InO(OH) (Pmn21); r2SCAN meta-GGA; refractive index for light polarized along the a axis: 1.969; n$_b$: 1.952; refractive index for light polarized along the c axis: 1.965
Ba2Si5N8 (Pmn21); r2SCAN meta-GGA; refractive index for light polarized along the a axis: 2.144; n$_b$: 2.156; refractive index for light polarized along the c axis: 2.138
Ba$_5$As$_2$O$_2$ (Ima2); r2SCAN meta-GGA; refractive index for light polarized along the a axis: 2.531; n$_b$: 2.599; refractive index for light polarized along the c axis: 2.552
SnV$_4$O$_{12}$ (C2); r2SCAN meta-GGA; n for E ∥ (θ = 73° from z, φ = 0° from x): 1.848; n$_b$: 1.904; n for E ∥ (θ = 17° from z, φ = 180° from x): 2.074